Computed values

At the DFT (LDA) level, Ni3Ag2CuSn2 (Pmm2) (+2% biaxial strain in the (001) plane) shows an average volume per atom of 14.2 A^3/atom.
At the EAM (force field) level, Fe2CoPd (P4/mmm) (-4.5% biaxial strain in the (001) plane) shows an average volume per atom of 12.3 A^3/atom.
According to DFT-r2SCAN, CaSrTi2O6 (P4mm) has a hole effective mass (harmonic mean over directions) of 1.362 m₀.
According to rev-vdW-DF2, Ga2AlB3N6 (R3) (at 3 GPa) has a computed Eg^dir of 1.692 eV.